Simulation summary

rev-vdW-DF2 gives TiNb3SSe7 (Pm) a calculated Eg of 0.0 eV.

HSE gives the ruthenium vanadium oxide Ru₂VO₆ (P4₂/mnm) (in the Ta₂VO₆ lattice) a calculated Eg of 0.0 eV.

HSE06+D3(BJ) gives HfZrSnS6 (R-3) a calculated Eg of 1.4 eV.

PBEsol+D3(BJ) gives ordered In₀.₅Al₀.₅P₀.₅As₀.₅ (P3m1) (in the InAlPSb lattice) a calculated Eg of 0.3 eV.

r²SCAN gives the aluminum gold oxide Al₃AuO₆ (P1̄) (at a pressure of 4 GPa) a calculated Eg of 2.0 eV.

r²SCAN gives Zr₃Rh₂PdAl₃ intermetallic (P6̄2m) a calculated Eg of 0.0 eV.

B1WC gives HfZr₂S₅Te (P1) (67% unlike-species pairs, P1 ordering) a calculated Eg of 1.5 eV.

HSE gives MgPd₅Zn₂ intermetallic (I4/mmm) a calculated Eg of 0.0 eV.